Crystal & Space group & System & Theory & Result \\
\hline
WFe$_2$Ni intermetallic & I$\bar{4}$m2 & (100) face, 5.4 Å thick & SevenNet-l3i5 (machine-learned potential) & surface energy 3.23 J/m² \\
rhodium zinc antimonide RhZnSb & F$\bar{4}$3m & neutral $\mathrm{Vac_{Sb}}$, 24-atom simulation cell, with respect to the elemental phases & r2SCAN meta-GGA & defect formation energy 2.63 eV \\
Sc3AgIn2 & P4/mmm & - & r2SCAN meta-GGA & energy of formation -0.47 eV per atom \\
C54 TiSi2 & Fddd & Ni substituting for Ti, 1 in 12 & r2SCAN meta-GGA & lattice constant a 4.742 Å; lattice constant b 8.212 Å; lattice constant c 8.515 Å; mean distance from the doped site to its 10 nearest neighbours 2.668 Å; change in volume per atom -0.997 % \\